DFT results

| crystal | system | theory | remark | result |
|---|---|---|---|---|
| bare NiAl(110) | surface Al atom (bonded to 6 Ni and 2 Al, and to C and Al of the adsorbate; 0.3 Å above the adsorbate-free surface's top heavy atom) beside intact adsorbed AlEt3, coverage 1.08 per nm² | PBEsol ΔSCF on r2SCAN+rVV10 geometries | its lab check passed, but had no case like this | core-level Al 2p3/2 binding-energy shift (relative to the substrate's own line) 0.20 eV |
| clean RuAl(110) surface | surface Al atom (bonded to 6 Ru and 4 Al, and to 2 C and Ru of the adsorbate; 0.1 Å below the adsorbate-free surface's top heavy atom) beside reacted tricarbonyl(2,3-dimethylbutadiene)ruthenium (split into C8H10O2Ru (on Al and Ru) and CO (on Ru)), surface coverage 1.00 nm⁻² | RPBE ΔSCF on r2SCAN+rVV10 geometries | its lab check passed, but had no case like this; other products may be lower | core-level Al 2p3/2 binding-energy shift (relative to the substrate's own line) 0.61 eV |
| clean (0001) face of Al2O3 in the alpha phase | surface Al atom (bonded to 3 O, and to Cl of the adsorbate; 0.2 Å above the adsorbate-free surface's top heavy atom) beside intact adsorbed SiCl4, surface coverage 0.73 nm⁻² | r2SCAN ΔSCF on r2SCAN+rVV10 geometries | its lab check passed, but had no case like this; at best metastable, as a reacted form is lower | core-level Al 2p3/2 binding-energy shift (relative to the substrate's own line) 0.12 eV; initial-state part of the Al 2p3/2 shift (relative to the substrate's own line) -0.19 eV; final-state (screening) part of the Al 2p3/2 shift (relative to the substrate's own line) 0.31 eV |
| clean AlN(10-10) surface | surface Al atom (bonded to 3 N, and to N of the adsorbate; level with the adsorbate-free surface's top heavy atom; one of 2 alike) beside intact adsorbed SiH(NMe2)3, surface coverage 1.08 nm⁻² | r2SCAN ΔSCF on r2SCAN+rVV10 geometries | its lab check passed, but had no case like this; at best metastable, as a reacted form is lower | core-level Al 2p3/2 binding-energy shift (relative to the substrate's own line) 0.43 eV; initial-state part of the Al 2p3/2 shift (relative to the substrate's own line) 0.36 eV; final-state (screening) part of the Al 2p3/2 shift (relative to the substrate's own line) 0.07 eV |